Compound	System	Method	Remark	Impurity-induced excess boundary resistance (resistance × area) [fΩ m²]	Area-specific resistance [fΩ m²]	Mean electron reflectance [%]	Specific Landauer conductance (per unit area) [×10¹⁵ S/m²]
bcc W Σ17(530)/[001] symmetric tilt GB with C solute atoms	interstitial, 1.14 solute atoms per nm²	LAK + Landauer transport	the same calculation in r2SCAN missed its lab check on pure metals' clean boundaries; may not be converged	-0.22	1.55	53.2	0.3439
interstitial O at the Σ5 (310)[001] symmetric tilt grain boundary in θ-CuAl2	1.1 solute atoms per nm²	r²SCAN + Landauer transport	this method missed its lab check on pure metals' clean boundaries; may include another fault beside the boundary; may not be converged	0.161	0.663	38.0	0.5736
Mo_Ni substitutional defect at the (011) twin boundary of MnP-type NiSi	1.51 solute atoms per nm²	PBEsol + Landauer transport	the same calculation in r2SCAN missed its lab check on pure metals' clean boundaries; may not be converged	0.13	1.91	52.2	0.2727
fcc Cu Σ27 (115)[1-10] STGB with Ru	substituting for Cu, 1.0 solute atoms per nm²	LAK + Landauer transport	the same calculation in r2SCAN missed its lab check on pure metals' clean boundaries; may depend on the cell's size; may not be converged; the boundary changed form in its last relaxation	0.146	0.270	23.3	0.8633